r²SCAN+rVV10//rev-vdW-DF2 gives the surface reaction Rh(CH3CH(CH2)CH3)Cl2(ads) + H(ads) → RhCl2(ads) + CH3CH(CH3)CH3(ads) on Al/Rh-terminated RhAl(110) (remark: the same calculation in rev-vdW-DF2 missed its lab check) an E_a relative to separately adsorbed reactants of 0.77 eV.

CCSD(T)//ωB97X-D3(BJ) gives the Br⁻ + NCl⁺ ion-pair channel of gas-phase NClBr under electron impact (remark: not checked against measurements) a 0 K thermochemical threshold energy of 8.91 eV.